Simulation summary

crystal & space group & theory & density [g cm⁻³] & energy above the lowest-energy combination of other phases [meV/atom] \\
\hline
Na$_{3}$Li$_{8}$Er$_{3}$O$_{10}$ & C2/c, monoclinic & DFT-r2SCAN & 5.18 & 14 \\